Simulation summary

Calculations on W5RhIr6 (Immm) with r2SCAN yield an occupation n_5d per W atom of 4.9, a centroid of the occupied W 5d PDOS (EF = 0) of -3.47 eV, an occupation n_4d per Rh atom of 8.2, a centroid of the occupied Rh 4d PDOS (EF = 0) of -3.36 eV, an occupation n_5d per Ir atom of 7.8 and a centroid of the occupied Ir 5d PDOS (EF = 0) of -3.81 eV.

With r2SCAN, we obtain for Ge₄La₂Pd₃Sn (P-4m2, No. 115) an occupation n_5s per Sn atom of 1.3, a centroid of the occupied Sn 5s PDOS (EF = 0) of -8.16 eV, an occupation n_5p per Sn atom of 2.5, a centroid of the occupied Sn 5p PDOS (EF = 0) of -4.28 eV, an occupation n_4s per Ge atom of 1.4 and a centroid of the occupied Ge 4s PDOS (EF = 0) of -8.85 eV.

Calculations on Pt₃RuSi₄U₂ (P-4m2, No. 115) with r2SCAN yield an occupation n_5d per Pt atom of 8.8, a centroid of the occupied Pt 5d PDOS (EF = 0) of -4.85 eV, an occupation n_3p per Si atom of 2.7 and a centroid of the occupied Si 3p PDOS (EF = 0) of -4.19 eV.

With r2SCAN+rVV10, we obtain for C₅H₄AgF₃N₂O₃S (C2/c, No. 15) an occupation n_2p per F atom of 5.1 and an occupied F 2p band center relative to the valence band maximum of -7.09 eV.

With r2SCAN, we obtain for Ba₂Ni₇P₄ (Pmn2₁, No. 31) an occupation n_5p per Ba atom of 6.0, a centroid of the occupied Ba 5p PDOS (EF = 0) of -13.51 eV, an occupation n_3d per Ni atom of 8.9, a centroid of the occupied Ni 3d PDOS (EF = 0) of -2.18 eV, an occupation n_3p per P atom of 4.1 and a centroid of the occupied P 3p PDOS (EF = 0) of -4.62 eV.

With r2SCAN, we obtain for AgCaGe₂Zn (I-4m2, No. 119) an occupation n_4d per Ag atom of 9.8, a centroid of the occupied Ag 4d PDOS (EF = 0) of -5.55 eV, an occupation n_3d per Zn atom of 10, a centroid of the occupied Zn 3d PDOS (EF = 0) of -7.81 eV, an occupation n_4s per Ge atom of 1.6 and a centroid of the occupied Ge 4s PDOS (EF = 0) of -9.05 eV.

Calculations on Cu₈MnZn₂ (P-1, No. 2) with r2SCAN yield an occupation n_3d per Mn atom of 5.7, a centroid of the occupied Mn 3d PDOS (EF = 0) of -3.25 eV, an occupation n_3d per Cu atom of 9.8, a centroid of the occupied Cu 3d PDOS (EF = 0) of -3.24 eV, an occupation n_3d per Zn atom of 10 and a centroid of the occupied Zn 3d PDOS (EF = 0) of -7.72 eV.

Calculations on Ag₅Ga₈Zn (I-4, No. 82) with r2SCAN yield an occupation n_4d per Ag atom of 9.7, a centroid of the occupied Ag 4d PDOS (EF = 0) of -5.36 eV, an occupation n_3d per Zn atom of 9.9, a centroid of the occupied Zn 3d PDOS (EF = 0) of -7.90 eV, an occupation n_4s per Ga atom of 1.3 and a centroid of the occupied Ga 4s PDOS (EF = 0) of -6.13 eV.

With r2SCAN+rVV10, we obtain for Be₂H₈Rb₂Sr (R-3m, No. 166) an occupation n_4p per Rb atom of 6.0, an occupied Rb 4p band center relative to the valence band maximum of -9.60 eV, an occupation n_1s per H atom of 1.2 and an occupied H 1s band center relative to the valence band maximum of -1.38 eV.

Calculations on Al₁₂Cu₅La₂ (R-3m, No. 166) with r2SCAN yield an occupation n_3p per Al atom of 2.3 and a centroid of the occupied Al 3p PDOS (EF = 0) of -4.09 eV.

With r2SCAN+U, we obtain for bastnaesite CCeFO₃ an occupation n_2p per O atom of 4.7, an occupied O 2p band center relative to the valence band maximum of -5.07 eV, an occupation n_2p per F atom of 5.5 and an occupied F 2p band center relative to the valence band maximum of -5.77 eV.

With r2SCAN+rVV10, we obtain for BiInNSr₂ (P4/mmm, No. 123) an occupation n_6p per Bi atom of 4.4, a centroid of the occupied Bi 6p PDOS (EF = 0) of -1.93 eV, an occupation n_2p per N atom of 4.4 and a centroid of the occupied N 2p PDOS (EF = 0) of -2.48 eV.

With r2SCAN+U, we obtain for CuF₆GaRb (C2, No. 5) an occupation n_4p per Ga atom of 0.5, an occupied Ga 4p band center relative to the valence band maximum of -4.11 eV, an occupation n_2p per F atom of 5.6 and an occupied F 2p band center relative to the valence band maximum of -2.83 eV.

Calculations on CaGaRh₂Y (Imm2, No. 44) with r2SCAN yield an occupation n_4d per Y atom of 1.9, a centroid of the occupied Y 4d PDOS (EF = 0) of -2.24 eV, an occupation n_4d per Rh atom of 8.6, a centroid of the occupied Rh 4d PDOS (EF = 0) of -2.26 eV, an occupation n_4s per Ga atom of 1.3 and a centroid of the occupied Ga 4s PDOS (EF = 0) of -6.83 eV.

With r2SCAN, we obtain for As₂GaTi₅ (I4/mcm, No. 140) an occupation n_4s per As atom of 1.5, a centroid of the occupied As 4s PDOS (EF = 0) of -12.07 eV, an occupation n_4p per As atom of 3.9 and a centroid of the occupied As 4p PDOS (EF = 0) of -4.22 eV.

With r2SCAN, we obtain for TaNb2C3 (C2/m) an occupation n_5d per Ta atom of 3.6, an occupation n_4d per Nb atom of 3.9, an occupation n_2p per C atom of 3.3 and a centroid of the occupied C 2p PDOS (EF = 0) of -4.69 eV.

Calculations on Bi₂Eu (I4₁/amd, No. 141) with r2SCAN+rVV10 yield an occupation n_5d per Eu atom of 1.7, an occupation n_4f per Eu atom of 6.8, a centroid of the occupied Eu 4f PDOS (EF = 0) of -0.49 eV, an occupation n_6s per Bi atom of 1.7, a centroid of the occupied Bi 6s PDOS (EF = 0) of -10.92 eV and an occupation n_6p per Bi atom of 3.2.

Calculations on BiBr₆Fr₂Rb (P2₁/c, No. 14) with r2SCAN+rVV10 yield an occupation n_4p per Rb atom of 6.0, an occupied Rb 4p band center relative to the valence band maximum of -9.23 eV, an occupation n_6s per Bi atom of 2.0, an occupied Bi 6s band center relative to the valence band maximum of -9.06 eV, an occupation n_6p per Bi atom of 2.0 and an occupation n_4p per Br atom of 5.6.

Calculations on FeK₃O₉Te₂ (P-3m1, No. 164) with r2SCAN+U yield an occupation n_3p per K atom of 6.0, a centroid of the occupied K 3p PDOS (EF = 0) of -10.90 eV, an occupation n_3d per Fe atom of 5.6, a centroid of the occupied Fe 3d PDOS (EF = 0) of -6.03 eV, an occupation n_5s per Te atom of 0.7 and a centroid of the occupied Te 5s PDOS (EF = 0) of -10.07 eV.

Calculations on F₃LiSn (R3m, No. 160) with r2SCAN yield an occupation n_5s per Sn atom of 1.7, an occupied Sn 5s band center relative to the valence band maximum of -2.96 eV, an occupation n_5p per Sn atom of 0.9, an occupied Sn 5p band center relative to the valence band maximum of -3.15 eV, an occupation n_2p per F atom of 5.7 and an occupied F 2p band center relative to the valence band maximum of -3.60 eV.

Calculations on CoGa₄Th (Cmcm, No. 63) with r2SCAN yield an occupation n_6d per Th atom of 2.9, a centroid of the occupied Th 6d PDOS (EF = 0) of -2.99 eV, an occupation n_5f per Th atom of 0.6, a centroid of the occupied Th 5f PDOS (EF = 0) of -1.50 eV, an occupation n_3d per Co atom of 8.0 and a centroid of the occupied Co 3d PDOS (EF = 0) of -1.64 eV.

Calculations on C3H7NNiO7 (P212121) with r2SCAN+U+rVV10 yield an occupation n_2p per N atom of 3.6, an occupied N 2p band center relative to the valence band maximum of -8.25 eV, an occupation n_1s per H atom of 0.6, an occupied H 1s band center relative to the valence band maximum of -6.65 eV, an occupation n_3d per Ni atom of 8.2 and an occupied Ni 3d band center relative to the valence band maximum of -2.06 eV.

With r2SCAN, we obtain for Ca₂Ga₂Ni₄Y (C2/m, No. 12) an occupation n_4d per Y atom of 2.0, a centroid of the occupied Y 4d PDOS (EF = 0) of -2.35 eV, an occupation n_3d per Ni atom of 9.0, a centroid of the occupied Ni 3d PDOS (EF = 0) of -1.77 eV, an occupation n_4s per Ga atom of 1.4 and a centroid of the occupied Ga 4s PDOS (EF = 0) of -6.90 eV.

Calculations on AlCa₂Ga₂Pd₅ (P4/mbm, No. 127) with r2SCAN yield an occupation n_3p per Al atom of 2.3 and a centroid of the occupied Al 3p PDOS (EF = 0) of -3.06 eV.

With r2SCAN+rVV10, we obtain for AsF₃ (Pna2₁, No. 33) an occupation n_4s per As atom of 1.6, an occupied As 4s band center relative to the valence band maximum of -5.92 eV, an occupation n_4p per As atom of 1.3, an occupied As 4p band center relative to the valence band maximum of -3.80 eV, an occupation n_2p per F atom of 5.5 and an occupied F 2p band center relative to the valence band maximum of -3.39 eV.

Calculations on Na₈O₆Pb (R-3, No. 148) with r2SCAN yield an occupation n_6s per Pb atom of 1.2, an occupied Pb 6s band center relative to the valence band maximum of -6.29 eV, an occupation n_6p per Pb atom of 1.0, an occupied Pb 6p band center relative to the valence band maximum of -2.22 eV, an occupation n_2p per O atom of 5.2 and an occupied O 2p band center relative to the valence band maximum of -0.78 eV.

Calculations on In₃Pb₂S₈Sb (R3m, No. 160) with r2SCAN+rVV10 yield an occupation n_6s per Pb atom of 1.9, an occupied Pb 6s band center relative to the valence band maximum of -6.90 eV, an occupation n_6p per Pb atom of 1.5, an occupation n_5s per In atom of 0.9, an occupied In 5s band center relative to the valence band maximum of -6.30 eV and an occupation n_5p per In atom of 1.6.

Calculations on Y8CuTe4Se3 (R-3m) with r2SCAN+rVV10 yield an occupation n_4d per Y atom of 2.2, a centroid of the occupied Y 4d PDOS (EF = 0) of -3.02 eV, an occupation n_3d per Cu atom of 9.6, a centroid of the occupied Cu 3d PDOS (EF = 0) of -3.48 eV, an occupation n_5s per Te atom of 1.6 and a centroid of the occupied Te 5s PDOS (EF = 0) of -12.58 eV.

With r2SCAN+U+rVV10, we obtain for CoMn₅O₁₂ (C2/m, No. 12) an occupation n_3d per Co atom of 6.9, an occupied Co 3d band center relative to the valence band maximum of -3.62 eV, an occupation n_3d per Mn atom of 4.8, an occupied Mn 3d band center relative to the valence band maximum of -3.84 eV, an occupation n_2p per O atom of 4.8 and an occupied O 2p band center relative to the valence band maximum of -2.89 eV.

With r2SCAN, we obtain for CsO₈PrSe₂ (P-3, No. 147) an occupation n_5p per Cs atom of 6.0, an occupied Cs 5p band center relative to the valence band maximum of -5.25 eV, an occupation n_5d per Pr atom of 1.1, an occupied Pr 5d band center relative to the valence band maximum of -2.99 eV, an occupation n_4p per Se atom of 1.4 and an occupied Se 4p band center relative to the valence band maximum of -4.94 eV.

With r2SCAN+rVV10, we obtain for BiI₆LiNa₂ (R3, No. 146) an occupation n_6s per Bi atom of 2.0, an occupied Bi 6s band center relative to the valence band maximum of -9.87 eV, an occupation n_6p per Bi atom of 2.3, an occupation n_5p per I atom of 5.5 and an occupied I 5p band center relative to the valence band maximum of -1.10 eV.

With r2SCAN+rVV10, we obtain for Br₇In₃S (P3m1, No. 156) an occupation n_5s per In atom of 0.9, an occupied In 5s band center relative to the valence band maximum of -5.34 eV, an occupation n_5p per In atom of 1.5, an occupation n_3p per S atom of 4.6, an occupied S 3p band center relative to the valence band maximum of -1.30 eV and an occupation n_4p per Br atom of 5.3.